Calculated properties

crystal	symmetry	theory	density of states within about 0.4 eV of the Fermi energy [states/eV per atom]
Ta2W3Mo2	C2/m, #12	PBEsol	0.537